Calculated properties

compound  space group  case  theory  closest C-Si contact [angstrom]  separation between C and the nearest non-vacant Si site of the ideal lattice [angstrom]  d(C–nearest vacant Nb site) [angstrom]
NbSi2  P6222  C trapped at a vacancy of Nb, C next to 4 Si  DFT-r2SCAN  1.96  1.68  2.6